Simulation summary

[GGA-PBE] ThCr2Si2-type BaFe2As2, uniaxial strain ε = -1.6% along [001]: density of states within about 0.2 eV of the Fermi level = 0.667 states/eV per atom, energy relative to the unstrained cell = 0.799 meV/atom, uniaxial stress, positive in tension = -0.849 GPa